Computed values

We ran PET-OMAD-S (machine-learned potential) on TiSi3C4 in P3m1 and found that its C44 is 62.13 GPa.
We ran r2SCAN+rVV10 on Ti2HfCN2 in #139 and found that its mean density of states in a window of roughly ±0.4 eV centred on E_F is 0.354 states/eV per atom.
We ran PET-OMat-S (machine-learned potential) on a (001) slab of KNa2SbS4 in #121 (7.8 Å thick) and found that its surface energy γ is 0.14 J m-2.
We ran GGA-PBE on a (110) slab of ordered Sn0.5Ge0.5 in #216 (H-capped slab of thickness 4.4 Å) and found that its ionization energy is 4.94 eV.
When In substituting for Ge in ilmenite-type ZnGeO3 in R-3 (1 in 8) is calculated with GGA-PBEsol, the unit cell dimension a is 5.039 angstrom, the lattice constant c is 13.83 angstrom, the mean dopant–neighbour distance over the 6 closest atoms is 2.132 angstrom and the per-atom volume change ΔV/V_0 is 2.001 %.
When TiNbRu4Al2 intermetallic in #166 is calculated with GGA-PBE, the mean density of states in a window of roughly ±0.2 eV centred on E_F is 0.550 states/eV per atom.
We ran GGA-PBEsol on a (11-20) slab of ordered Cd0.5Hg0.5S in #160 (4.1 Å thick) and found that its mean nearest-neighbor separation is 2.449 angstrom, its film thickness (nucleus to nucleus) is 2.477 angstrom and its shortest interatomic contact is 2.445 angstrom.
When a (010) slab of PbSi2Ge3 in #44 (6.1 Å thick) is calculated with GGA-PBE (remark: doubtful: it includes the strain energy of another functional's geometry), the surface energy γ is 0.88 J m-2.
We ran HSE06@PBE on MgCdZnO3 in Cmc21 and found that its theoretical bandgap is 2.31 eV.
We ran SevenNet-0 (machine-learned potential) on a (11-20) slab of ordered Cd0.5Hg0.5S0.5Te0.5 in #160 (6.6 Å thick) and found that its surface energy γ is 0.13 J m-2.
When a neutral selenium vacancy (next to 1 Hf and 2 Zr) in a sheet of HfZrTaSe6 (hafnium zirconium tantalum selenide) (calculated in a cell of 27 atoms) is calculated with GGA-PBE, the mean density of states in a window of roughly ±0.4 eV centred on E_F is 0.388 states/eV per atom.
When tungsten substituting for molybdenum (site 2 of 2) in δ-MoN in #186 (1-in-16 replacement) is calculated with GGA-PBE, the unit cell dimension a is 5.748 angstrom, the lattice constant c is 5.674 angstrom, the mean dopant–neighbour distance over the 6 closest atoms is 2.170 angstrom and the per-atom volume change ΔV/V_0 is 0.075 %.
When Ga6P3SbAs2 in #6 is calculated with MACE-MPA-0 (machine-learned potential), the average volume per atom is 23.1 Å³ per atom.
In the lab, MgO (Fm-3m) shows a surface energy of 1.2 J/m² (experimental). We ran GGA-PBE on a (110) slab of MgO (magnesium oxide) in #225 (6.0 Å thick) and found that its surface energy γ is 2.08 J m-2.
When a neutral palladium vacancy in Pt3PdSi4 (platinum palladium silicide) in #6 (32-atom simulation cell, with respect to the elemental phases) is calculated with MACE-MPA-0 (machine-learned potential), the E_form is 1.71 eV.
When hafnium substituting for titanium in rock-salt TiC (1-in-16 replacement) is calculated with GGA-PBE (remark: doubtful: it includes the strain energy of another functional's geometry), the substitution energy is 0.15 eV.
When antimony substituting for tin in SnPtS2Se2 in #6 (1-in-4 replacement) is calculated with PET-MAD-S 1.6 (machine-learned potential) (remark: doubtful: it includes the strain energy of another functional's geometry), the substitution energy is 0.97 eV.
When a (0001) slab of Cr2CN in #164 (8.1 Å thick) is calculated with GGA-PBEsol, the mean density of states in a window of roughly ±0.2 eV centred on E_F is 0.658 states/eV per atom and the largest on-site spin moment is 0.000 Bohr magnetons.
When a (11-20) slab of ordered Mg0.5Zn0.5S0.5Se0.5 in #156 (8.0 Å thick) is calculated with r²SCAN, the ionization energy is 6.37 eV.
When Ge2SbGaTe2Se3 in #156 is calculated with LDA (remark: doubtful: it includes the strain energy of another functional's geometry), the formation energy per atom is -0.16 eV atom⁻¹.
When a (110) slab of TiTaRu2 intermetallic in #123 (4.3 Å thick) is calculated with rev-vdW-DF2, the work function Φ is 4.59 eV.
When the (010) surface of SnGeO4 in Cmmm (13.1 Å film) is calculated with GGA-PBEsol, the mean nearest-neighbor separation is 1.933 angstrom, the film thickness (nucleus to nucleus) is 12.46 angstrom and the shortest interatomic contact is 1.850 angstrom.
We ran HSE06 on a (010) slab of Si2N2O in #36 (11.1 Å thick) and found that its ionization energy is 7.51 eV.
When Sn3S2Se4 in #12 is calculated with MACE-MPA-0+D3(BJ) (machine-learned potential), the average volume per atom is 24.3 Å³ per atom.